Computed values

At the HSE06@PBE level, the (0001) surface of SiGe (space group P-6m2) (19.3 Å film, hydrogen-capped) shows an ionization potential (IP) of 4.6 eV.
At the WC level, SrCaHgAs2(110) surface (space group No. 36) (12.7 Å film) shows an ionization potential (IP) of 3.2 eV.